Computed values

[LDA] CuBC₄N₄ (copper(I) tetracyanoborate) (P4̄3m), Zn replacing N (Zn_N), substitution level 1/16: computed gap between filled and empty levels = 0.451 eV
[r2SCAN] SrSiO3 (Pm-3m), Mo substituting for Si, 1 in 8 (remark: doubtful: the run may have ended in a false, metastable or unconverged electronic or spin state): computed gap between filled and empty levels = 0.000 eV
[HSE06] rutile germanium dioxide (P4₂/mnm), Rh replacing Ge (Rh_Ge), substitution level 1/16: computed gap between filled and empty levels = 1.862 eV, net spin moment of the cell = 1 μB, largest spin moment on one atom = 0.615 μB
[HSE06] InGa₃As₃Sb (Pm), S replacing As (S_As) (next to 3 Ga and 1 In), substitution level 1/12: computed gap between filled and empty levels = 0.000 eV
[DD-RSH-CAM] RbKAuBi (Ama2), Sn replacing Bi (Sn_Bi), substitution level 1/8: computed gap between filled and empty levels = 0.732 eV, net spin moment of the cell = 1 μB, largest spin moment on one atom = 0.239 μB
[HSE03] Ca₂PbI₆ (P3̄1m), neutral interstitial H (Hᵢ), simulation box of 27 atoms: computed gap between filled and empty levels = 1.756 eV, net spin moment of the cell = 1 μB, largest spin moment on one atom = 0.250 μB
[TASK] SiGe (R3), Co substituting for Si (site 3 of 4), 1 in 24: computed gap between filled and empty levels = 0.000 eV
[HSE06] Sc₂MnTeO₈ (Cmmm), neutral Sc vacancy defect (Vac_Sc), simulation box of 24 atoms: computed gap between filled and empty levels = 0.564 eV, net spin moment of the cell = 3 μB, largest spin moment on one atom = 2.652 μB